{"compound": "tetragonal ZrNbAs", "space_group": "#139", "system": "(001)-plane biaxial strain: +1.6%, cell clamped out of plane", "method": "PBEsol", "minimum optical phonon frequency ω_min at the Γ point (imaginary modes negative) [1/cm]": 107.8}
{"compound": "high-temperature hexagonal barium aluminum oxide", "method": "PET-MAD-S 1.6+D3(BJ) (machine-learned potential)", "minimum optical phonon frequency ω_min at the Γ point (imaginary modes negative) [1/cm]": 73.33}
{"compound": "trigonal dititanium carbide", "space_group": "#164", "method": "LDA", "minimum optical phonon frequency ω_min at the Γ point (imaginary modes negative) [1/cm]": 265.0}
{"compound": "orthorhombic VCu2", "space_group": "#63", "method": "MACE-MPA-0 (machine-learned potential)", "minimum optical phonon frequency ω_min at the Γ point (imaginary modes negative) [1/cm]": 115.0}
{"compound": "Sn2Ge2Se3Te", "space_group": "Pm", "system": "+4.5% uniaxial strain along [010]", "method": "r2SCAN+rVV10", "minimum optical phonon frequency ω_min at the Γ point (imaginary modes negative) [1/cm]": 26.69}
{"compound": "hexagonal NaScCdH6", "space_group": "#174", "method": "PBEsol", "minimum optical phonon frequency ω_min at the Γ point (imaginary modes negative) [1/cm]": 36.19, "mean high-frequency relative permittivity": 6.154, "n_avg (long-wavelength limit, mean over directions)": 2.481, "birefringence (ne − no)": 0.031}
{"compound": "Ti3Mo2", "space_group": "R-3m", "system": "-1% biaxial strain in the (0001) plane", "method": "MACE-MPA-0 (machine-learned potential)", "minimum optical phonon frequency ω_min at the Γ point (imaginary modes negative) [1/cm]": 167.2}
{"compound": "trigonal KNaCu2Se2", "space_group": "#164", "system": "-3% biaxial strain parallel to (0001)", "method": "PBEsol", "minimum optical phonon frequency ω_min at the Γ point (imaginary modes negative) [1/cm]": 49.77}